crystal & space group & case & theory & result \\
\hline
In2BrCl2(102) surface & P4/mmm & - & r2SCAN+rVV10 & E_surf 0.01 J/m^2 \\
Mg3NiO4 & Pm-3m & temperature: 300 & r2SCAN+U & four-phonon contribution to the total scattering rate of heat-carrying phonons at 300 K (BTE, r2SCAN+U) 6.0 %; phonon mean free path at 50% cumulative lattice thermal conductivity at 300 K (BTE, r2SCAN+U) 204.6 nm; r2SCAN+U isotope effect P = κ_pure/κ_nat − 1 on the lattice thermal conductivity at 300 K 5.7 % \\
Pb2HfO4 & P4_2/mbc & - & r2SCANh, of the electrons alone, at long wavelengths & birefringence 0.051; n 2.127 \\
TlMoO4 & P-3 & - & r²SCAN & shear modulus 11 GPa; E-modulus 25 GPa \\
ordered ZnSiAs1.5P0.5 & C2 & - & r²SCAN & volume per atom 20.8 A^3/atom \\
Li3Cu3SeS2 & Cmcm & - & r2SCAN+rVV10 with independent particles and HSE06's gap, at long wavelengths & zero-frequency birefringence at the independent-particle level 0.338; long-wavelength refractive index (IPA) 2.63 \\
MnCrNbO6 & P312 & - & r²SCAN & heat of formation -2.38 eV atom⁻¹ \\
CdIn7Ga2ON9 & P1 & - & r²SCAN & shear modulus 59 GPa \\
YBeSi & P6_3/mmc & - & r²SCAN & heat of formation -0.71 eV atom⁻¹ \\
Li2PtS2 & Immm & - & r2SCAN+rVV10 & calculated bandgap energy 1.16 eV \\
Rb8AuIn11 & R-3c & temperature: 300 & r²SCAN & lattice thermal conductivity along the most conductive direction at 300 K (BTE, r2SCAN) 0.20 W/mK; isotopically pure average lattice thermal conductivity at 300 K (r2SCAN, BTE) 0.19 W/mK; r2SCAN BTE 4ph share of heat-carrying phonon scattering at T = 300 K 13.4 %; Λ at κ_cum/κ_L = 0.5 (r2SCAN phonon BTE, 300 K) 14.9 nm; lattice thermal conductivity along the a axis at 300 K from the Boltzmann transport equation with r2SCAN 0.18 W/mK; b-axis κ_l at T = 300 K obtained by solving the BTE with the r²SCAN functional 0.18 W/mK \\
russellite bismuth tungstate(111) surface & - & - & r²SCAN & E_surf 0.67 J/m^2 \\